Relaxed structures from a DFT study of an adatom of Ni on free-standing monolayer GaTe

They can include metastable forms and reference structures, such as a clean host or a free molecule. Learned potentials proposed many of the starting structures, and made any amorphous part.

A slab (Ga72NiTe72, charge -2), relaxed in HSE06:
145
Lattice="24.5458 0 0 -12.2729 21.2573 0 0 0 21" pbc="T T F"
Te 10.101 20 7.926
Te 2.041 5.921 8.021
Te 6.122 12.976 8.048
Te -6.126 20.063 8.023
Te 2.027 20.068 8.048
Te 0.002 2.296 8.092
Te 20.465 2.344 8.056
Te 4.099 2.365 8.088
Te 8.181 2.352 8.076
Te 12.272 2.357 8.06
Te 16.363 2.355 8.054
Te -2.044 5.898 8.06
Te 6.129 5.905 8.075
Te 10.222 5.899 8.065
Te 14.317 5.901 8.059
Te 18.415 5.897 8.055
Te -4.093 9.445 8.053
Te -0.008 9.443 8.063
Te 4.09 9.442 8.063
Te 8.179 9.447 8.06
Te 12.271 9.445 8.059
Te 16.363 9.445 8.057
Te -6.138 12.987 8.053
Te -2.05 12.986 8.052
Te 2.037 12.984 8.057
Te 10.223 12.99 8.054
Te 14.316 12.996 8.056
Te -8.185 16.534 8.059
Te -4.098 16.526 8.064
Te -0.008 16.527 8.057
Te 4.075 16.523 8.055
Te 8.155 16.498 8.052
Te 12.264 16.548 8.056
Te -10.283 20.105 8.091
Te -2.05 20.075 8.063
Te 6.094 20.067 8.052
Ga -1.989 3.505 9.307
Ga 6.126 3.535 9.326
Ga 10.222 3.53 9.312
Ga 14.324 3.533 9.304
Ga 18.434 3.521 9.299
Ga -4.073 7.075 9.303
Ga 0.019 7.059 9.3
Ga 4.048 7.067 9.305
Ga 8.17 7.084 9.312
Ga 12.27 7.082 9.306
Ga 16.374 7.077 9.302
Ga -6.132 10.629 9.302
Ga -2.048 10.625 9.304
Ga 2.039 10.618 9.304
Ga 6.126 10.624 9.307
Ga 10.224 10.635 9.304
Ga 14.318 10.638 9.302
Ga -8.18 14.189 9.303
Ga -4.094 14.168 9.304
Ga -0.008 14.165 9.304
Ga 4.084 14.163 9.305
Ga 8.164 14.155 9.306
Ga 12.268 14.2 9.299
Ga -6.149 17.742 9.299
Ga -2.057 17.711 9.304
Ga 2.036 17.71 9.305
Ga 6.128 17.707 9.305
Ga 10.193 17.716 9.306
Ga -10.229 17.777 9.308
Ga -4.129 21.226 9.304
Ga -0.008 21.247 9.307
Ga 4.07 21.246 9.306
Ga 8.168 21.223 9.306
Ga 4.024 0.008 9.359
Ga 2.022 3.484 9.356
Ga 11.858 21.01 9.692
Ga 1.621 0.935 10.764
Ga -1.973 3.494 11.761
Ga 6.13 3.537 11.777
Ga 10.228 3.532 11.763
Ga 14.331 3.531 11.756
Ga 18.446 3.515 11.75
Ga 2.018 3.58 11.823
Ga -4.073 7.076 11.755
Ga 0 7.073 11.759
Ga 4.065 7.083 11.761
Ga 8.174 7.089 11.763
Ga 12.272 7.083 11.759
Ga 16.377 7.077 11.754
Ga -6.132 10.629 11.754
Ga -2.052 10.628 11.755
Ga 2.04 10.624 11.757
Ga 6.132 10.634 11.758
Ga 10.226 10.642 11.756
Ga 14.319 10.641 11.755
Ga -8.18 14.188 11.755
Ga -4.093 14.163 11.755
Ga -0.006 14.166 11.757
Ga 4.088 14.168 11.758
Ga 8.17 14.178 11.757
Ga 12.269 14.213 11.75
Ga -6.146 17.717 11.758
Ga -2.052 17.709 11.757
Ga 2.043 17.71 11.758
Ga 6.14 17.714 11.758
Ga -10.232 17.797 11.761
Ga 10.219 17.814 11.768
Ga -8.164 21.213 11.825
Ga -4.106 21.234 11.761
Ga 0.004 21.247 11.758
Ga 4.092 21.24 11.756
Ga 8.267 21.197 11.768
Ni 12.203 21.215 11.961
Te -0.007 2.305 13.022
Te 8.194 2.35 13.01
Te 20.474 2.337 12.983
Te 4.116 2.375 13.039
Te 12.283 2.357 13.007
Te 16.374 2.354 12.998
Te -2.048 5.902 13.001
Te 6.134 5.919 13.01
Te 10.227 5.903 13.007
Te 14.322 5.901 13.001
Te 18.417 5.892 12.996
Te -4.096 9.446 13.005
Te 12.273 9.449 13.001
Te 16.363 9.445 12.998
Te -0.009 9.452 13
Te 4.093 9.456 13.006
Te 8.184 9.456 13.007
Te -6.139 12.984 13.005
Te -2.049 12.987 13.009
Te 2.04 12.988 13.005
Te 6.129 12.986 13.012
Te 10.228 13 12.998
Te 14.313 12.999 12.996
Te -8.184 16.53 13.001
Te -4.09 16.52 13
Te -0.003 16.527 13.005
Te 4.083 16.527 13.002
Te 8.176 16.523 12.99
Te 12.262 16.558 12.983
Te -10.279 20.095 13.023
Te -2.037 20.071 13.006
Te 2.04 20.069 13.012
Te 6.127 20.073 12.99
Te 10.246 20.084 13.048
Te 2.042 5.969 13.074
Te -6.083 20.038 13.073

A slab (Ga72NiTe72, charge +1, net moment 1 μB), relaxed in rev-vdW-DF2:
145
Lattice="24.6431 0 0 -12.3216 21.3416 0 0 0 21" pbc="T T F"
Te 0.008 2.48 7.709
Te 10.18 20.095 7.715
Te 4.121 2.38 7.843
Te 6.172 5.932 7.839
Te 10.278 5.926 7.848
Te -0.003 9.496 7.842
Te 4.107 9.494 7.834
Te 8.218 9.483 7.842
Te 12.328 9.478 7.848
Te 6.154 13.038 7.835
Te 10.27 13.03 7.84
Te 4.097 16.597 7.843
Te 12.321 16.582 7.844
Te -10.192 20.112 7.756
Te 8.223 2.374 7.851
Te 12.328 2.369 7.857
Te 16.432 2.37 7.855
Te 20.539 2.37 7.86
Te -2.055 5.935 7.866
Te 2.063 5.945 7.852
Te 14.382 5.924 7.855
Te 18.484 5.926 7.855
Te -4.108 9.49 7.853
Te 16.434 9.481 7.857
Te -6.163 13.043 7.858
Te -2.061 13.048 7.856
Te 2.048 13.046 7.85
Te 14.378 13.033 7.852
Te -8.221 16.597 7.871
Te -4.114 16.603 7.854
Te -0.008 16.603 7.856
Te 8.205 16.584 7.851
Te -6.162 20.163 7.871
Te -2.055 20.157 7.858
Te 2.05 20.155 7.854
Te 6.154 20.154 7.867
Ga 24.626 0.013 8.652
Ga 4.11 0.02 9.132
Ga 8.224 0.01 9.139
Ga 12.321 0.001 9.138
Ga 16.415 0.003 9.136
Ga -2.045 3.556 9.116
Ga 2.069 3.569 9.103
Ga 6.181 3.571 9.127
Ga 10.277 3.561 9.133
Ga 14.377 3.558 9.137
Ga 18.476 3.561 9.134
Ga 0.005 7.136 9.126
Ga 4.131 7.133 9.118
Ga 8.227 7.116 9.124
Ga 12.328 7.11 9.133
Ga 16.429 7.111 9.137
Ga 20.526 7.125 9.135
Ga -6.162 10.671 9.138
Ga -2.055 10.677 9.133
Ga 2.055 10.674 9.125
Ga 6.163 10.669 9.119
Ga 10.273 10.659 9.124
Ga 14.377 10.66 9.134
Ga -4.112 14.232 9.138
Ga -0.005 14.231 9.133
Ga 4.105 14.225 9.126
Ga 8.211 14.2 9.119
Ga 12.319 14.203 9.128
Ga 16.425 14.215 9.139
Ga -6.159 17.783 9.14
Ga -2.06 17.786 9.138
Ga 2.047 17.783 9.134
Ga 6.145 17.769 9.127
Ga 10.266 17.762 9.106
Ga 14.359 17.771 9.134
Ga 8.218 21.335 9.118
Ga 24.55 0.056 11.098
Ga 4.083 0.037 11.597
Ga 8.216 0.012 11.595
Ga 12.32 0.002 11.596
Ga 16.419 0.003 11.591
Ga 20.55 0.003 11.587
Ga 22.594 3.544 11.585
Ga 2.103 3.591 11.569
Ga 6.189 3.577 11.584
Ga 10.279 3.562 11.591
Ga 14.378 3.558 11.595
Ga 18.475 3.561 11.592
Ga 0.008 7.136 11.579
Ga 4.135 7.141 11.573
Ga 8.229 7.117 11.582
Ga 12.329 7.11 11.59
Ga 16.429 7.111 11.596
Ga 20.527 7.122 11.59
Ga -6.163 10.671 11.596
Ga -2.055 10.678 11.591
Ga 2.055 10.675 11.583
Ga 6.163 10.669 11.576
Ga 10.272 10.656 11.582
Ga 14.377 10.658 11.591
Ga -4.114 14.235 11.596
Ga -0.006 14.231 11.59
Ga 4.105 14.225 11.584
Ga 8.205 14.191 11.574
Ga 12.318 14.192 11.586
Ga 16.419 14.22 11.595
Ga 10.263 17.723 11.572
Ga -6.168 17.789 11.593
Ga -2.063 17.787 11.596
Ga 2.047 17.783 11.591
Ga 6.146 17.767 11.58
Ga 14.333 17.785 11.599
Te -2.041 5.921 12.847
Te 2.077 5.954 12.84
Te 8.203 16.566 12.843
Te 6.174 20.148 12.85
Te 4.121 2.396 12.87
Te 8.222 2.378 12.876
Te 12.327 2.37 12.877
Te 16.437 2.366 12.879
Te 20.556 2.361 12.864
Te 6.171 5.94 12.864
Te 10.275 5.93 12.871
Te 14.381 5.925 12.877
Te 18.492 5.923 12.878
Te -4.102 9.486 12.878
Te 0.001 9.493 12.871
Te 4.113 9.496 12.865
Te 8.215 9.484 12.861
Te 12.324 9.479 12.871
Te 16.433 9.481 12.877
Te -6.164 13.046 12.879
Te -2.059 13.047 12.873
Te 2.051 13.044 12.864
Te 6.155 13.032 12.864
Te 10.262 13.027 12.865
Te 14.373 13.031 12.876
Te -8.235 16.61 12.862
Te -4.12 16.607 12.881
Te -0.007 16.601 12.873
Te 4.101 16.595 12.872
Te 12.308 16.573 12.872
Te -10.25 20.144 12.938
Te -6.182 20.169 12.861
Te -2.059 20.157 12.879
Te 2.055 20.151 12.878
Te 0.065 2.499 12.986
Te 10.193 20.036 12.983
Ni 24.564 0.046 13.291

A slab (Ga72NiTe72), relaxed in rev-vdW-DF2:
145
Lattice="24.6431 0 0 -12.3216 21.3416 0 0 0 21" pbc="T T F"
Te 0 2.479 7.749
Te -10.173 20.098 7.765
Te 10.173 20.098 7.766
Te 4.106 2.364 7.905
Te 8.214 2.371 7.887
Te 12.321 2.369 7.889
Te 16.429 2.371 7.887
Te 20.537 2.365 7.903
Te -2.059 5.921 7.899
Te 2.059 5.922 7.898
Te 6.165 5.923 7.879
Te 10.27 5.928 7.884
Te 14.373 5.928 7.884
Te 18.478 5.923 7.879
Te -4.109 9.487 7.871
Te 0 9.487 7.867
Te 4.11 9.488 7.871
Te 8.217 9.487 7.885
Te 12.322 9.486 7.887
Te 16.426 9.487 7.886
Te -6.163 13.046 7.883
Te -2.056 13.046 7.882
Te 2.056 13.046 7.882
Te 6.163 13.046 7.883
Te 10.273 13.045 7.895
Te 14.371 13.045 7.895
Te -8.223 16.6 7.927
Te -4.109 16.601 7.887
Te 0 16.603 7.889
Te 4.109 16.601 7.887
Te 8.223 16.6 7.926
Te 12.322 16.604 7.922
Te -6.163 20.16 7.922
Te -2.053 20.155 7.886
Te 2.054 20.155 7.886
Te 6.164 20.16 7.922
Ga 0.001 0.002 8.669
Ga 4.096 0.001 9.201
Ga 8.227 0.006 9.175
Ga 16.417 0.006 9.175
Ga 20.547 0.002 9.2
Ga 2.051 3.548 9.184
Ga 22.592 3.547 9.184
Ga 6.165 3.559 9.17
Ga 10.268 3.558 9.164
Ga 14.375 3.558 9.165
Ga 18.478 3.559 9.17
Ga 0 7.122 9.156
Ga 4.119 7.121 9.156
Ga 8.216 7.113 9.159
Ga 12.322 7.114 9.163
Ga 16.427 7.113 9.16
Ga 20.524 7.121 9.156
Ga -6.159 10.672 9.157
Ga -2.054 10.669 9.151
Ga 2.054 10.669 9.151
Ga 6.16 10.672 9.157
Ga 10.27 10.67 9.167
Ga 14.373 10.671 9.167
Ga -4.109 14.229 9.164
Ga 0 14.228 9.159
Ga 4.109 14.229 9.164
Ga 8.214 14.214 9.178
Ga 12.322 14.223 9.187
Ga 16.429 14.214 9.179
Ga -10.275 17.795 9.211
Ga -6.153 17.78 9.185
Ga -2.056 17.785 9.168
Ga 2.056 17.785 9.168
Ga 6.153 17.78 9.184
Ga 10.276 17.793 9.209
Ga 0 21.339 9.166
Ga 0.001 0.005 11.105
Ga 8.227 0.002 11.629
Ga 16.417 0.002 11.629
Ga 6.16 3.556 11.626
Ga 10.267 3.558 11.622
Ga 14.376 3.558 11.622
Ga 18.482 3.557 11.627
Ga -4.114 7.123 11.61
Ga 0 7.124 11.609
Ga 4.115 7.123 11.61
Ga 8.215 7.112 11.617
Ga 12.322 7.114 11.62
Ga 16.428 7.112 11.617
Ga -6.158 10.672 11.614
Ga -2.053 10.669 11.609
Ga 2.053 10.669 11.608
Ga 6.158 10.672 11.614
Ga 10.269 10.67 11.625
Ga 14.374 10.67 11.625
Ga -8.209 14.216 11.633
Ga -4.107 14.228 11.622
Ga 0 14.227 11.615
Ga 4.107 14.228 11.621
Ga 8.21 14.216 11.632
Ga 12.322 14.228 11.643
Ga -6.152 17.78 11.638
Ga -2.055 17.784 11.626
Ga 2.054 17.784 11.626
Ga 6.151 17.779 11.637
Ga 0 21.338 11.624
Ga -2.023 3.531 11.657
Ga 2.023 3.533 11.657
Ga -10.276 17.825 11.684
Ga 10.273 17.825 11.682
Ga -8.253 21.325 11.675
Ga 8.251 21.328 11.673
Te 4.105 2.375 12.906
Te 8.216 2.374 12.904
Te 12.321 2.371 12.897
Te 16.427 2.374 12.904
Te 20.537 2.375 12.907
Te -2.061 5.941 12.872
Te 2.061 5.942 12.872
Te 6.16 5.931 12.896
Te 10.268 5.93 12.897
Te 14.375 5.93 12.897
Te 18.483 5.932 12.896
Te -4.106 9.489 12.892
Te 0 9.49 12.891
Te 4.107 9.49 12.891
Te 8.211 9.484 12.893
Te 12.322 9.482 12.901
Te 16.432 9.484 12.893
Te -6.153 13.033 12.904
Te -2.052 13.038 12.89
Te 2.052 13.038 12.89
Te 6.154 13.034 12.903
Te 10.266 13.036 12.911
Te 14.377 13.036 12.912
Te -8.208 16.584 12.898
Te -4.099 16.592 12.912
Te 0 16.595 12.897
Te 4.099 16.592 12.911
Te 8.207 16.584 12.897
Te 12.32 16.598 12.925
Te -6.145 20.159 12.894
Te -2.047 20.154 12.907
Te 2.048 20.154 12.907
Te 6.146 20.159 12.893
Te 0 2.466 13.055
Te -10.184 20.11 13.081
Te 10.186 20.112 13.075
Ni 0.002 0 13.251

A slab (Ga72NiTe72, charge -1, net moment 1 μB), relaxed in rev-vdW-DF2:
145
Lattice="24.6431 0 0 -12.3216 21.3416 0 0 0 21" pbc="T T F"
Te 0.001 2.547 7.753
Te -10.119 20.072 7.755
Te 10.118 20.07 7.755
Te 4.097 2.367 8.022
Te 8.212 2.379 7.969
Te 12.322 2.371 7.986
Te 16.431 2.378 7.968
Te 20.547 2.366 8.021
Te -2.053 5.914 8.008
Te 2.054 5.915 8.007
Te 6.167 5.924 7.968
Te 10.265 5.926 7.976
Te 14.378 5.926 7.975
Te 18.477 5.923 7.967
Te -4.109 9.491 7.967
Te 0 9.484 7.975
Te 4.109 9.491 7.967
Te 8.215 9.486 7.986
Te 12.322 9.489 7.976
Te 16.428 9.485 7.986
Te -6.158 13.039 7.968
Te -2.058 13.04 7.975
Te 2.058 13.041 7.975
Te 6.158 13.039 7.968
Te 10.276 13.041 7.969
Te 14.367 13.041 7.969
Te -8.229 16.609 8.014
Te -4.11 16.601 7.977
Te 0 16.604 7.975
Te 4.11 16.6 7.977
Te 8.228 16.608 8.013
Te 12.322 16.613 8.026
Te -6.176 20.164 8.012
Te -2.049 20.154 7.968
Te 2.049 20.154 7.968
Te 6.175 20.164 8.012
Ga -0.001 0.004 8.605
Ga 0 14.228 9.25
Ga 8.221 0.006 9.256
Ga 16.422 0.006 9.256
Ga -2.014 3.529 9.285
Ga 2.015 3.531 9.285
Ga 6.166 3.561 9.263
Ga 10.261 3.556 9.255
Ga 14.382 3.556 9.254
Ga 18.478 3.56 9.262
Ga 0 7.117 9.264
Ga 4.116 7.118 9.254
Ga 8.211 7.108 9.254
Ga 12.322 7.114 9.251
Ga 16.433 7.108 9.254
Ga 20.527 7.117 9.254
Ga -6.155 10.675 9.252
Ga -2.056 10.668 9.251
Ga 2.056 10.668 9.251
Ga 6.155 10.675 9.252
Ga 10.271 10.678 9.255
Ga 14.372 10.678 9.255
Ga -4.112 14.228 9.252
Ga 4.111 14.228 9.252
Ga 8.216 14.219 9.256
Ga 12.322 14.223 9.265
Ga 16.426 14.22 9.257
Ga -10.275 17.838 9.289
Ga -6.159 17.784 9.268
Ga -2.056 17.788 9.252
Ga 2.055 17.788 9.252
Ga 6.158 17.783 9.268
Ga 10.274 17.836 9.289
Ga -8.26 21.324 9.288
Ga 0 21.334 9.252
Ga 8.26 21.324 9.287
Ga -12.322 21.339 11.073
Ga 8.221 0.005 11.715
Ga 16.423 0.004 11.715
Ga 6.157 3.555 11.719
Ga 10.26 3.557 11.713
Ga 14.384 3.556 11.713
Ga 18.486 3.555 11.718
Ga 0 7.12 11.718
Ga 4.114 7.117 11.713
Ga 8.21 7.107 11.713
Ga 12.322 7.114 11.712
Ga 16.433 7.107 11.712
Ga 20.529 7.117 11.713
Ga -6.154 10.675 11.71
Ga -2.056 10.669 11.71
Ga 2.055 10.669 11.71
Ga 6.154 10.675 11.71
Ga 10.272 10.679 11.713
Ga 14.371 10.678 11.713
Ga -4.111 14.227 11.711
Ga 0 14.228 11.709
Ga 4.11 14.228 11.711
Ga 8.215 14.221 11.715
Ga 12.322 14.233 11.72
Ga 16.427 14.22 11.715
Ga -6.156 17.782 11.721
Ga -2.055 17.787 11.711
Ga 2.055 17.787 11.711
Ga 6.155 17.782 11.722
Ga 0 21.333 11.71
Ga -1.973 3.511 11.768
Ga 1.974 3.511 11.768
Ga -10.268 17.88 11.772
Ga 10.267 17.879 11.772
Ga -8.295 21.297 11.771
Ga 8.294 21.296 11.77
Te 4.098 2.367 12.972
Te 8.215 2.378 13.002
Te 12.322 2.369 12.977
Te 16.429 2.377 13.001
Te 20.546 2.367 12.97
Te -2.059 5.935 12.973
Te 2.059 5.936 12.972
Te 6.166 5.926 13.001
Te 10.267 5.927 12.99
Te 14.377 5.927 12.99
Te 18.478 5.926 13
Te -4.109 9.492 12.993
Te 0 9.494 12.99
Te 4.109 9.492 12.993
Te 8.213 9.486 12.977
Te 12.321 9.487 12.99
Te 16.43 9.486 12.977
Te -6.156 13.037 12.994
Te -2.057 13.04 12.985
Te 2.057 13.04 12.985
Te 6.156 13.037 12.995
Te 10.273 13.04 13.002
Te 14.37 13.039 13.002
Te -8.211 16.591 12.976
Te -4.1 16.595 12.992
Te 0 16.603 12.985
Te 4.1 16.595 12.992
Te 8.211 16.592 12.976
Te 12.322 16.612 12.972
Te -6.152 20.158 12.975
Te -2.047 20.154 12.994
Te 2.047 20.154 12.994
Te 6.152 20.158 12.976
Ni 0 0 13.225
Te 0 2.477 13.243
Te -10.176 20.105 13.247
Te 10.176 20.105 13.246

A slab (Ga72NiTe72, charge -2), relaxed in rev-vdW-DF2:
145
Lattice="24.6431 0 0 -12.3216 21.3416 0 0 0 21" pbc="T T F"
Te 10.142 20.083 7.901
Te 8.216 2.366 8.05
Te 12.325 2.369 8.036
Te 16.433 2.366 8.031
Te 20.554 2.354 8.028
Te -2.049 5.918 8.035
Te 6.157 5.932 8.05
Te 10.265 5.927 8.04
Te 14.377 5.927 8.034
Te 18.491 5.922 8.03
Te 2.052 5.963 7.985
Te -4.108 9.484 8.027
Te -0.008 9.485 8.037
Te 4.111 9.487 8.036
Te 8.215 9.489 8.036
Te 12.322 9.487 8.034
Te 16.429 9.486 8.033
Te -6.162 13.042 8.027
Te -2.056 13.041 8.027
Te 2.048 13.04 8.033
Te 6.15 13.032 8.024
Te 10.266 13.049 8.031
Te 14.374 13.053 8.03
Te -8.22 16.608 8.036
Te -4.111 16.593 8.037
Te -0.005 16.596 8.033
Te 4.095 16.592 8.031
Te 8.191 16.567 8.027
Te 12.316 16.623 8.028
Te -6.133 20.138 7.986
Te -2.051 20.159 8.037
Te 2.04 20.151 8.024
Te 6.122 20.152 8.027
Te 0.015 2.295 8.092
Te 4.114 2.375 8.074
Te -10.327 20.208 8.093
Ga -1.992 3.516 9.313
Ga 2.03 3.543 9.348
Ga 10.267 3.548 9.312
Ga 14.386 3.55 9.305
Ga 18.515 3.536 9.298
Ga 6.153 3.552 9.325
Ga -4.085 7.105 9.303
Ga 0.016 7.093 9.296
Ga 4.068 7.104 9.301
Ga 8.206 7.117 9.312
Ga 12.322 7.114 9.306
Ga 16.443 7.108 9.302
Ga -6.154 10.675 9.301
Ga -2.056 10.671 9.304
Ga 2.049 10.664 9.304
Ga 6.154 10.673 9.308
Ga 10.268 10.684 9.305
Ga 14.377 10.686 9.302
Ga -4.108 14.226 9.304
Ga -0.006 14.224 9.305
Ga 4.104 14.224 9.306
Ga 8.198 14.218 9.308
Ga -8.211 14.251 9.303
Ga 12.32 14.266 9.298
Ga -6.17 17.809 9.297
Ga -2.062 17.784 9.304
Ga 2.048 17.784 9.306
Ga 6.157 17.782 9.303
Ga 10.236 17.793 9.308
Ga -10.273 17.859 9.314
Ga -8.24 21.329 9.35
Ga -4.136 21.313 9.302
Ga -0.002 21.334 9.308
Ga 4.09 21.332 9.308
Ga 8.205 21.31 9.308
Ga 11.872 21.081 9.752
Ga 1.655 0.956 10.716
Ga -1.977 3.511 11.772
Ga 10.273 3.55 11.768
Ga 14.391 3.549 11.762
Ga 18.522 3.532 11.754
Ga 2.02 3.597 11.831
Ga 6.158 3.555 11.78
Ga -4.088 7.109 11.759
Ga 0 7.106 11.759
Ga 4.085 7.114 11.762
Ga 8.21 7.122 11.768
Ga 12.324 7.115 11.763
Ga 16.444 7.108 11.759
Ga -6.154 10.675 11.758
Ga -2.06 10.673 11.76
Ga 2.05 10.669 11.761
Ga 6.159 10.68 11.764
Ga 10.269 10.689 11.762
Ga 14.378 10.687 11.759
Ga -8.209 14.247 11.759
Ga -4.109 14.221 11.76
Ga -0.005 14.225 11.762
Ga 4.107 14.228 11.764
Ga 8.204 14.237 11.763
Ga 12.32 14.275 11.754
Ga -6.167 17.789 11.76
Ga -2.057 17.782 11.761
Ga 2.053 17.784 11.764
Ga 6.166 17.787 11.761
Ga -10.269 17.874 11.773
Ga 10.262 17.889 11.777
Ga -8.196 21.291 11.832
Ga -4.118 21.322 11.763
Ga 0.007 21.335 11.764
Ga 4.11 21.328 11.763
Ga 8.301 21.285 11.777
Ni 12.29 21.323 12.021
Te 8.229 2.363 13.039
Te 12.334 2.369 13.038
Te 16.443 2.368 13.028
Te 20.558 2.35 13.017
Te -2.053 5.931 13.031
Te 6.16 5.945 13.038
Te 10.271 5.93 13.038
Te 14.381 5.928 13.031
Te 18.492 5.918 13.026
Te -4.111 9.487 13.037
Te -0.008 9.493 13.029
Te 4.11 9.495 13.035
Te 8.219 9.497 13.038
Te 12.324 9.491 13.031
Te 16.43 9.486 13.028
Te -6.161 13.038 13.037
Te -2.055 13.041 13.04
Te 2.05 13.042 13.034
Te 6.155 13.041 13.045
Te 10.272 13.056 13.028
Te 14.371 13.056 13.026
Te -8.212 16.598 13.031
Te -4.104 16.588 13.029
Te -0.001 16.596 13.034
Te 4.102 16.596 13.033
Te 8.21 16.594 13.021
Te 12.314 16.629 13.017
Te -2.043 20.154 13.035
Te 2.05 20.151 13.045
Te 6.154 20.154 13.021
Te -0.007 2.312 13.07
Te 4.133 2.386 13.065
Te 2.051 5.993 13.098
Te -6.105 20.121 13.099
Te -10.322 20.18 13.071
Te 10.308 20.179 13.08
